Simulation summary

We ran HSE on Sc substituting for Cd in cinnabar CdTe (space group P3121) (1 in 12) (remark: doubtful: it includes the strain energy of another functional's geometry) and found that its substitutional energy is -0.5 eV.
We ran GGA-PBEsol on In substituting for Sn in AuCu5Sn6 (space group R-3) (1 in 12) and found that its substitutional energy is 0.1 eV.
We ran rVV10 on Se substituting for S (site 3 of 7) in Hf2Zr2S7Te (space group Pm) (1 in 14) and found that its substitutional energy is 0.6 eV.
We ran HSE on Pt substituting for Rh in RhNi3Al4 (space group P4/mmm) (1 in 4) (remark: doubtful: it includes the strain energy of another functional's geometry) and found that its substitutional energy is 0.5 eV.
We ran PET-OMat-S (machine-learned potential) on Ga substituting for Rh in Sr3RhN3 (space group P63/m) (1 in 4) and found that its substitutional energy is -1.1 eV.
When Ru incorporated on the Cd sublattice (Ru_{Cd}) in zinc-blende CdSe (1 in every 16 substituted) is calculated with HSE (remark: doubtful: it includes the strain energy of another functional's geometry), the substitutional energy is 3.0 eV.
We ran r²SCAN on Zn incorporated on the Au sublattice (Zn_{Au}) in Au1 Pd1 (space group C2/m) (1 in every 18 substituted) and found that its substitutional energy is -1.1 eV.
We ran HSE on Sb incorporated on the Sn sublattice (Sb_{Sn}) in La2 Pt3 Sn1 (space group P6_3/mmc) (1 in every 6 substituted) (remark: doubtful: it includes the strain energy of another functional's geometry) and found that its substitutional energy is -0.8 eV.
When Zr incorporated on the La sublattice (Zr_{La}) (6-fold site) in Al2 La3 (space group P4/mbm) (1 in every 18 substituted) is calculated with r²SCAN, the substitutional energy is 0.7 eV.
When Si incorporated on the Ga sublattice (Si_{Ga}) (site 6 of 7) in As1 Ga7 P6 (space group R3m) (1 in every 21 substituted) is calculated with HSE (remark: doubtful: it includes the strain energy of another functional's geometry), the substitutional energy is 1.9 eV.
When S substituting for I in ThPbI6 (space group P-31c) (1 in 24) is calculated with r2SCAN+rVV10+SOC (remark: doubtful: it includes the strain energy of another functional's geometry), the substitutional energy is 1.7 eV.
When Au incorporated on the Pd sublattice (Au_{Pd}) in Ga5 Pd1 (space group I4/mcm) (1 in every 4 substituted) is calculated with GGA-PBEsol, the substitutional energy is 1.2 eV.